{"compound": "monoclinic Pt4Zn3Ga", "space_group": "No. 12", "system": "Al_Ga defect, 1 out of 4", "method": "PBEsol", "D(E) averaged from about 0.4 eV below to about 0.4 eV above EF [states/eV per atom]": 0.217}
{"compound": "Ni2B", "space_group": "Pnma", "system": "(010) surface, 9.6 Å film", "method": "optB86b-vdW", "D(E) averaged from about 0.2 eV below to about 0.2 eV above EF [states/eV per atom]": 0.542}
{"compound": "Ag7Cu", "space_group": "P4/mmm", "system": "(110) surface, 6.1 Å film", "method": "HSE06", "calculated VBM–CBM gap [eV]": 0.00}
{"compound": "monoclinic Ta3W3S6SbTe5", "space_group": "No. 8", "system": "two widely spaced dopants", "method": "HISS", "D(E) averaged from about 0.4 eV below to about 0.4 eV above EF [states/eV per atom]": 0.352}
{"compound": "Rb2PtH6", "space_group": "Fm-3m", "method": "r2SCAN", "lattice parameter along the a axis [Å]": 8.496}
{"compound": "Zr2Nb", "system": "(100)-cut slab, approximately 8 Å thick", "method": "r2SCAN", "work function φ [eV]": 3.27}
{"compound": "tetragonal MnCoPt6", "space_group": "No. 123", "system": "Cu_Co defect, 1 out of 4", "method": "PBEsol+DMFT", "remark": "not the ground state", "largest lasting magnetic moment of any d shell in the paramagnetic regime [Bohr magnetons]": 3.938, "largest instantaneous d-shell magnetic moment [Bohr magnetons]": 4.044}
{"compound": "trigonal RbScHgF6", "space_group": "No. 149", "method": "HSE06", "E_form [eV atom⁻¹]": -3.01}
{"compound": "tetragonal ZrNi2Al5", "space_group": "No. 139", "system": "W_Zr defect, 1 out of 5", "method": "r²SCAN+SOC", "substitution energy [eV]": 2.17}
{"compound": "D022 TaPd3", "space_group": "I4/mmm", "method": "SOGGA11", "D(E) averaged from about 0.4 eV below to about 0.4 eV above EF [states/eV per atom]": 0.388}
{"compound": "monoclinic TaNb4Si3", "space_group": "No. 15", "method": "GAM", "D(E) averaged from about 0.4 eV below to about 0.4 eV above EF [states/eV per atom]": 0.573}
{"compound": "Cr3Si-type V3Ge", "system": "Nb_Ge defect, 1 out of 8", "method": "TM", "remark": "doubtful: it includes the strain energy of another functional's geometry", "substitution energy [eV]": 1.98}